{"formula": "B2 cobalt monosilicide", "case": "ruthenium at the cobalt position (Ru_Co), 1/16 substitution", "xc": "DFT-r2SCAN", "remark": "doubtful", "cell spin magnetic moment [μB]": 14.24}